Computed values

1. Nb6MnAl in Pm-3, cubic, Co substitutional on Mn, on 1 of 4 sublattice sites: r2SCAN+rVV10 electronic density of states near the Fermi level (within about 0.4 eV) 0.723 states/eV per atom
2. Pb4Sn4Se2TeS5 in Pm: r²SCAN (remark: doubtful: it includes the strain energy of another functional's geometry) formation energy per atom -0.49 eV atom⁻¹